Calculated properties

We ran r2SCAN+rVV10 on a free-standing (110) film of 8 cation layers cut from monoclinic (P21/c) Hf0.5Zr0.5O2 (Hf and Zr in alternate planes, at +3% biaxial strain, bare) (remark: the same calculation in HSE06 missed its lab check; the k-mesh can miss a band edge) and found that its IP (bulk VBM, average of both sides) is 6.11 eV.